First-principles data

r2SCAN run on Al2Si2O7 (P-1) finished: shear elastic modulus = 89 GPa, elastic modulus = 224 GPa
r2SCAN run on Mn2 Ni5 O8 (Immm) finished: shear elastic modulus = 84 GPa, elastic modulus = 218 GPa
r2SCAN run on Al2 La1 N3 (Cmc21) finished: shear elastic modulus = 74 GPa, elastic modulus = 192 GPa
r2SCAN run on As1 Ni3 Si4 Zn1 (C2/c) finished: shear elastic modulus = 56 GPa, elastic modulus = 149 GPa
r2SCAN+rVV10 run on Cr1 Ge1 O5 (P4/n) finished: shear elastic modulus = 37 GPa, elastic modulus = 90 GPa
r2SCAN+rVV10 run on Cs1 Sc3 Te5 (C2/m) finished: shear elastic modulus = 20 GPa, elastic modulus = 51 GPa
r2SCAN run on Na2CaMo6Se8 (P1) finished: shear elastic modulus = 25 GPa, elastic modulus = 61 GPa
r2SCAN+U run on Bi2 Ni1 O6 (P321) finished: shear elastic modulus = 56 GPa, elastic modulus = 148 GPa
r2SCAN run on Bi1 Hf7 O16 (P1) finished: shear elastic modulus = 104 GPa, elastic modulus = 264 GPa
r2SCAN+rVV10 run on N2 Na1 Ta1 (Pna21) finished: shear elastic modulus = 38 GPa, elastic modulus = 97 GPa
r2SCAN run on B2 Eu2 O5 (P21/c) finished: shear elastic modulus = 29 GPa, elastic modulus = 79 GPa
r2SCAN run on ZrWGe4 (P6422) finished: shear elastic modulus = 103 GPa, elastic modulus = 252 GPa
r2SCAN+rVV10 run on LiCaYMg3N4 (Pc) finished: shear elastic modulus = 93 GPa, elastic modulus = 222 GPa
r2SCAN+rVV10 run on Bi8 Rh5 (C2/m) finished: shear elastic modulus = 32 GPa, elastic modulus = 86 GPa
r2SCAN+rVV10 run on Cu3 Hg1 Mg3 O8 Sb1 (R-3m) finished: shear elastic modulus = 52 GPa, elastic modulus = 138 GPa
r2SCAN run on Al4 C4 Th1 (I4) finished: shear elastic modulus = 112 GPa, elastic modulus = 271 GPa